DFT results

[r2SCAN ΔSCF on r2SCAN+rVV10 geometries] clean (0001) surface of hexagonal La₂O₃, surface O atom (bonded to O and 3 La; 2.3 Å below the adsorbate-free surface's top heavy atom; one of 2 alike) beside reacted H2O2 (split into 2 × OH (on La)), adsorbed at a surface density of 0.83 × 10¹⁴ per cm² (remark: its lab check passed, but had no case like this; the substrate's O line converged slowly; other products may be lower): initial-state contribution to the O 1s core-level shift relative to the substrate peak = 2.50 eV
[r2SCAN ΔSCF on r2SCAN+rVV10 geometries] pristine bixbyite-type Y₂O₃(111), O atom (in CHO2; bonded to C, and to Y of the surface) of reacted HCOOH (split into CHO2 (on Y) and H (on O)), adsorbed at a surface density of 0.52 × 10¹⁴ per cm² (remark: not checked against measurements; other products may be lower): O 1s BE shift, initial-state part (reference: O bonded to C in gas-phase HCOOH) = 0.03 eV
[r2SCAN ΔSCF on r2SCAN+rVV10 geometries] hydroxylated α-Al2O3(0001), with 15.3 bridging OH per nm², O atom (in C4H10O2Sb; bonded to C and Sb; accepting an H bond from O; one of 2 alike) of the adsorbed product of the step O-H* + Sb(OEt)3 → O-Sb(OEt)2* + EtOH, coverage 0.73 per nm² (remark: its lab check passed, but had no case like this; the product may have lower forms): initial-state contribution to the O 1s core-level shift relative to the substrate peak = 1.22 eV
[r2SCAN ΔSCF on r2SCAN+rVV10 geometries] adsorbate-free Mo(110), O atom (bonded to C and Si) of intact adsorbed (3-aminopropyl)triethoxysilane, adsorbed at a surface density of 0.65 × 10¹⁴ per cm² (remark: not checked against measurements): initial-state part of the O 1s shift (relative to O bonded to C and Si in gaseous APTES, after adding the adsorbate-free surface's work function) = 1.92 eV